First-principles data

Q: What does r2SCAN+D3(BJ) give for InSe (C2/m, #12) (ε_biax = -1.5% in the (100) plane) (remark: doubtful: it relaxed to a cell whose proportions differ from the given one's by over 8%)?
A: The CBM effective mass is 0.25 m_0.
As measured, unstrained InSe (phase not stated) has an electron mass of 0.143 m_e.

Q: What does rSCAN give for SrNb2Se6 (P-31m) (remark: doubtful)?
A: The CBM effective mass is 1.10 m_0.

Task: estimate the optB88-vdW result for NaYSSe (R3m).
Answer: CBM effective mass 0.55 m_0

Q: What does DFT-r2SCAN give for 36H-SiC (P3m1) (+1.5% uniaxial strain along [0001])?
A: The CBM effective mass is 0.52 m_0.
In experiments on unstrained SiC (α, P63mc), the electron mass is 0.6 m_e (averaged effective mass).

Task: estimate the DFT-HSE06 result for Al5Sb3Se3 (Pmm2) (+2.4% uniaxial strain along [010], other dimensions held).
Answer: CBM effective mass 0.22 m_0

Task: estimate the DFT-PBEsol result for K2Ga2As3 (P21/c) (+2.25% uniaxial strain along [100]).
Answer: CBM effective mass 0.15 m_0

Task: estimate the DFT-PBEsol result for ordered Si0.3Ge0.7 (I-4m2, #119) (remark: doubtful: the gap is so narrow that the bands may be inverted).
Answer: CBM effective mass 0.27 m_0

Task: estimate the DFT-HSE06 result for CsZnIrCl6 (P312, #149) (remark: doubtful).
Answer: CBM effective mass 4.79 m_0